According to TASK, Fe₃Al (triiron aluminide) (Fm3̄m, cubic) ((001) biaxial strain, ε = +1%) has a DOS near EF (about ±0.2 eV) of 0.670 states/eV per atom, an avg. Fermi velocity vF of 3.938 10⁵ m/s, an electron spin polarization in an energy window around EF of -57.52 % and a largest local spin magnetic moment μ_spin of 2.696 μB. As measured, unstrained Fe3Al (ordered bcc, Fm-3m) has an ordered moment of 2.14 μB (for Fe, Fe site with eight Fe neighbours).
At the PBEsol level, Rb2CdF6 (Fm-3m) (remark: doubtful: a missing or small moment may come from starting with too little spin, or none) shows a DOS near EF (about ±0.2 eV) of 0.988 states/eV per atom.
At the PBEsol level, Ge2 Pt1 Sr1 (R3̄m, rhombohedral) shows a DOS near EF (about ±0.2 eV) of 0.305 states/eV per atom, an avg. Fermi velocity vF of 7.106 10⁵ m/s, a Voigt–Reuss–Hill shear modulus of 25.84 GPa, a Young's modulus (Voigt–Reuss–Hill average) of 69.57 GPa, a C11 of 152.3 GPa and a C12 of 84.67 GPa.
At the PBEsol level, Al3 Ir2 Ni1 Ti3 (P6̄2m, hexagonal) shows a DOS near EF (about ±0.2 eV) of 0.389 states/eV per atom.
At the LDA level, Ag4 Br1 I1 O1 (I4mm, tetragonal) (cell parameters taken from Na₄OBrI) shows a DOS near EF (about ±0.2 eV) of 0.332 states/eV per atom.
At the r2SCAN level, Ga1 Re5 (Cmmm, orthorhombic) ((100) biaxial strain, ε = -1.5%) shows a DOS near EF (about ±0.2 eV) of 0.868 states/eV per atom, a ΔE vs. the undeformed cell of 9.036 meV atom⁻¹ and an average in-plane normal stress (+ tensile, − compressive) of -6.723 GPa.
According to optB88-vdW, Al2 Cu4 Sc1 Ti1 (P4/mmm, tetragonal) has a DOS near EF (about ±0.2 eV) of 0.310 states/eV per atom.
According to PBEsol, Ag1 Ni4 W1 (F4̄3m, cubic) has a DOS near EF (about ±0.2 eV) of 0.981 states/eV per atom, a Voigt–Reuss–Hill shear modulus of 105.7 GPa, a Young's modulus (Voigt–Reuss–Hill average) of 277.2 GPa, a C11 of 358.0 GPa, a C12 of 187.2 GPa and a C44 of 122.0 GPa.
At the AM05 level, Al3 Hf2 W1 (R3̄m, rhombohedral) (uniaxial [0001] strain of +1.5%) shows a DOS near EF (about ±0.2 eV) of 0.657 states/eV per atom, a ΔE vs. the undeformed cell of 2.746 meV atom⁻¹ and a uniaxial stress (+ tensile, − compressive) of 3.489 GPa.
According to LDA, V6MoRh (Cmmm) has a DOS near EF (about ±0.2 eV) of 0.759 states/eV per atom.
According to TM, rock-salt TiC (Fm-3m) (+1.5% uniaxial strain along [001]) has a DOS near EF (about ±0.2 eV) of 0.144 states/eV per atom, an orientationally averaged unscreened plasma frequency of 3.725 eV, an unscreened plasma energy in the basal plane of 3.700 eV, a bare c-axis plasma frequency ωp,c of 3.774 eV, a bulk resistivity × MFP, directional mean of 22.98 10⁻¹⁶ Ω m² and a basal-plane ρλ of 23.38 10⁻¹⁶ Ω m².
According to PBEsol, Ga2 Hf3 Ru1 (P4/mmm, tetragonal) has a DOS near EF (about ±0.2 eV) of 0.725 states/eV per atom, an orientationally averaged unscreened plasma frequency of 4.016 eV, an unscreened plasma energy in the basal plane of 4.142 eV, a bare c-axis plasma frequency ωp,c of 3.753 eV, a bulk resistivity × MFP, directional mean of 12.75 10⁻¹⁶ Ω m² and a basal-plane ρλ of 12.04 10⁻¹⁶ Ω m².
At the BEEF-vdW level, As1 Ge1 La2 Pd2 (P6̄m2, hexagonal) (at 1 GPa) shows a DOS near EF (about ±0.2 eV) of 0.622 states/eV per atom.
According to PBEsol, Cu3Te2 (P4mm) (on the lattice of Ag3Te2) (remark: doubtful: a control may not isolate what it is meant to, or may not be quite as described) has a DOS near EF (about ±0.2 eV) of 0.460 states/eV per atom, an orientationally averaged unscreened plasma frequency of 2.950 eV, an unscreened plasma energy in the basal plane of 3.479 eV, a bare c-axis plasma frequency ωp,c of 1.378 eV, a bulk resistivity × MFP, directional mean of 26.07 10⁻¹⁶ Ω m² and a basal-plane ρλ of 19.17 10⁻¹⁶ Ω m².
At the LDA level, Ag3 Au1 (P6̄m2, hexagonal) shows a DOS near EF (about ±0.2 eV) of 0.288 states/eV per atom and an avg. Fermi velocity vF of 12.47 10⁵ m/s.
At the WC level, Ca1 Cu4 Rh1 (F4̄3m, cubic) shows a DOS near EF (about ±0.2 eV) of 0.404 states/eV per atom.